{"compound": "a-Se-Si-As (25 at.% Si and 5 at.% As, balance Se)", "method": "r2SCAN+rVV10", "remark": "a learned potential made the glass", "mean Born charge (As) [e]": 1.65, "mean Born charge (Se) [e]": -0.91, "mean Born charge (Si) [e]": 2.23}